{"compound": "α-cristobalite SiO2(101) with 4.9 single silanols per nm²", "system": "band of the Si-O stretch of OH bonded to Hf and Si (one mode per cell) at the reacting site after the step O-HfCl3* + H → O-HfCl2* + HCl (earlier: HfCl4 binds at O-H and loses Cl as HCl), 1.6 nm² cell", "method": "PBEsol", "remark": "not checked against measurements; the product may have lower forms; less sure, as it couples to atoms that were held", "surface-normal component of the infrared intensity per cell [km/mol]": 40}